Computed values

1. monoclinic HfO2(001) on amorphous SiO2, Hf atom (bonded to 6 O at 2.04 to 2.17 Å; 2.1 Å from the defect's centre; 1.6 Å into the monoclinic HfO2 from the interface) at an O vacancy (charge +2; 3.4 Å into the monoclinic HfO2 from the interface) in a stack: HSE06 (remark: one small model of the interface; atoms move off their sites; the defect has rebonded away from its first site) q$_{IAO}$(Hf) in the ground state 1.58 e